ScNi₂Pt (space group #123) | DFT (r2SCAN) | reflectance (450 nm): 60 % | reflectance (550 nm): 64 % | reflectance (633 nm): 63 % | reflectance (650 nm): 63 %
Sc₄MgHf (space group #123) | DFT (r2SCAN) | reflectance (450 nm): 47 % | reflectance (550 nm): 53 % | reflectance (633 nm): 54 % | reflectance (650 nm): 56 %
ScNi₄Rh (space group #216) | DFT (r2SCAN) | reflectance (450 nm): 60 % | reflectance (550 nm): 60 % | reflectance (633 nm): 61 % | reflectance (650 nm): 62 %
Nb₄InC₂N (space group #187) | DFT (r2SCAN) | reflectance (450 nm): 50 % | reflectance (550 nm): 50 % | reflectance (633 nm): 51 % | reflectance (650 nm): 52 %
SrRuAsF (space group #129) | DFT (r2SCAN) | reflectance (450 nm): 32 % | reflectance (550 nm): 47 % | reflectance (633 nm): 42 % | reflectance (650 nm): 40 %
Ba₂In₄Sn₃Ge (space group #115) | DFT (r2SCAN) | reflectance (450 nm): 63 % | reflectance (550 nm): 59 % | reflectance (633 nm): 56 % | reflectance (650 nm): 56 %
FeCoIr₂ (space group #123) | DFT (r2SCAN) | reflectance (450 nm): 71 % | reflectance (550 nm): 74 % | reflectance (633 nm): 72 % | reflectance (650 nm): 72 %
BaPd3As2 (space group C2/m) | DFT (r2SCAN) | reflectance (450 nm): 42 % | reflectance (550 nm): 46 % | reflectance (633 nm): 51 % | reflectance (650 nm): 52 %